r2SCAN-D4//ωB97X-D3(BJ) run on the gas-phase dissociation IrOCl2 → IrOCl + Cl (remark: not checked against measurements) finished: bond dissociation energy at 0 K = 3.29 eV
r2SCAN-D4//ωB97X-D3(BJ) run on gas-phase dissociation AlMe2I → AlMeI + CH3 (remark: not checked against measurements) finished: bond dissociation energy at 0 K = 3.20 eV
r2SCAN-D4//ωB97X-D3(BJ) run on gas-phase dissociation SiMeCl → SiMe + Cl (remark: not checked against measurements) finished: bond dissociation energy at 0 K = 4.51 eV
r2SCAN-D4//ωB97X-D3(BJ) run on the gas-phase dissociation IrO2Cl2 → IrO2Cl + Cl (remark: not checked against measurements) finished: bond dissociation energy at 0 K = 1.70 eV
ωB97M-V//ωB97X-D3(BJ) run on gas-phase dissociation AlMe2Br → AlMeBr + CH3 (remark: not checked against measurements) finished: bond dissociation energy at 0 K = 3.61 eV
r2SCAN-D4//ωB97X-D3(BJ) run on Ni(CO)2 + PF3 dissociation channel of the isolated Ni(CO)2(PF3) molecule (remark: not checked against measurements) finished: bond dissociation energy at 0 K = 1.49 eV
PBE0-D3(BJ)//ωB97X-D3(BJ) run on H atom loss from gaseous AsH(NH2) to form As(NH2) (remark: not checked against measurements; a ground state's spin is unsure) finished: bond dissociation energy at 0 K = 2.83 eV
PBE0-D3(BJ)//ωB97X-D3(BJ) run on gas-phase dissociation SiMe3(NMe2) → SiMe3 + NMe2 (remark: not checked against measurements) finished: bond dissociation energy at 0 K = 3.83 eV